{"formula": "amorphous InGaZnO4 of low density (5.24 g/cm³)", "case": "In atom (neighbours O at 2.05, 2.08, 2.14, 2.15 and 2.18 Å; nearest metal Zn at 3.03 Å; 5.15 Å from the defect) at an O vacancy holding one H (charge 0; as H on metal; the missing O was bonded to 1 Ga and 2 Zn; nearest metals Ga at 1.7 Å, Zn at 1.8 Å, Zn at 1.8 Å, In at 3.1 Å and Zn at 3.5 Å)", "xc": "DFT (r2SCAN)", "remark": "a learned potential made the glass; it may ionize in a larger cell; this form is never the stable one in HSE06", "net s spin on the atom (in its PAW sphere) [electrons]": 0.004, "net p spin on the atom (in its PAW sphere) [electrons]": 0.002, "net d spin on the atom (in its PAW sphere) [electrons]": 0.001}